Q: What does r²SCAN+rVV10 shifted to the HSE06 gap give for ReIn<sub>2</sub>H<sub>5</sub> (space group #107)?
A: The n<sub>⊥c</sub> (λ = 589 nm) is 3.55 and the index of refraction along c at a wavelength of 589 nm is 2.61.

Task: estimate the r²SCAN+U shifted to the HSE06 gap result for Rb<sub>3</sub>Sr<sub>2</sub>UO<sub>6</sub> (space group #12).
Answer: refractive index along c* at a wavelength of 589 nm 1.82, index of refraction for a-polarized light (589 nm) 1.86 and refractive index along the b axis at 589 nm 1.86

Task: estimate the r²SCAN+rVV10 shifted to the HSE06 gap result for Cs<sub>2</sub>Te<sub>3</sub> (space group #36).
Answer: index of refraction for a-polarized light (589 nm) 3.81, refractive index along the b axis at 589 nm 2.25 and index of refraction along c at a wavelength of 589 nm 3.70

Q: What does r²SCAN+rVV10 shifted to the HSE06 gap give for C<sub>13</sub>H<sub>9</sub>ClN<sub>4</sub>OS (space group #2)?
A: The n(589 nm) at 18° from the b axis is 1.76, the refractive index at 589 nm for light polarized at 34° to a is 1.94 and the n(589 nm) at 44° from c is 2.11.

In experiments on PbTe (Fm-3m), the refractive index is 5.5 (infrared, over 3.5-40 um) and the refractive index is 5.5 (at 10600 nm, 298 K).
Task: estimate the r²SCAN+rVV10 shifted to the HSE06 gap result for PbTe (lead(II) telluride) (space group #194).
Answer: n<sub>⊥c</sub> (λ = 589 nm) 6.28 and index of refraction along c at a wavelength of 589 nm 8.39

Q: What does r²SCAN shifted to the HSE06 gap give for LiMg<sub>2</sub>RuH<sub>7</sub> (space group #194)?
A: The n<sub>⊥c</sub> (λ = 589 nm) is 2.06 and the index of refraction along c at a wavelength of 589 nm is 1.96.

Task: estimate the r²SCAN shifted to the HSE06 gap result for BaRu(AsO<sub>4</sub>)<sub>2</sub> (space group #147).
Answer: n<sub>⊥c</sub> (λ = 589 nm) 1.98 and index of refraction along c at a wavelength of 589 nm 2.01

Task: estimate the r²SCAN+U shifted to the HSE06 gap result for BaCrV<sub>2</sub>O<sub>8</sub> (space group #164).
Answer: n<sub>⊥c</sub> (λ = 589 nm) 2.20 and index of refraction along c at a wavelength of 589 nm 2.27

Task: estimate the r²SCAN+rVV10 shifted to the HSE06 gap result for TlCuAsCl<sub>6</sub> (space group #5).
Answer: refractive index (589 nm, nearly ⊥ ab plane) 2.34, n(589 nm) at 9° from the b axis 2.36 and index of refraction for a-polarized light (589 nm) 3.20

Q: What does r²SCAN shifted to the HSE06 gap give for Ru2Si3 (space group Pbcn)?
A: The index of refraction for a-polarized light (589 nm) is 5.50, the refractive index along the b axis at 589 nm is 5.57 and the index of refraction along c at a wavelength of 589 nm is 5.32.

Q: What does r²SCAN+U shifted to the HSE06 gap give for AgFe(CO<sub>3</sub>)<sub>2</sub> (space group #148)?
A: The n<sub>⊥c</sub> (λ = 589 nm) is 2.21 and the index of refraction along c at a wavelength of 589 nm is 2.00.

Q: What does r²SCAN+rVV10 shifted to the HSE06 gap give for Cs<sub>2</sub>Rb<sub>2</sub>CdAs<sub>2</sub> (space group #166)?
A: The n<sub>⊥c</sub> (λ = 589 nm) is 2.68 and the index of refraction along c at a wavelength of 589 nm is 3.62.